Simulation summary

At the DFT (LDA) level, ordered KBr0.75Cl0.25 (Im-3m) shows a theoretical band gap of 3.92 eV.
According to DFT-PBEsol, Cd3Y2In3 (P-6m2) (on the lattice of Mg3Y2In3) has a theoretical band gap of 0.00 eV.
At the DFT-HSE06 level, an isolated sheet of HfSnS2Se2 (strained +6% along both in-plane axes) shows a theoretical band gap of 0.47 eV.
In the lab, ZnSe (P63mc) shows a band gap of 2.8 eV (wurtzite). At the PBE+D3 level, wurtzite zinc(II) selenide (P63mc) shows a theoretical band gap of 1.36 eV.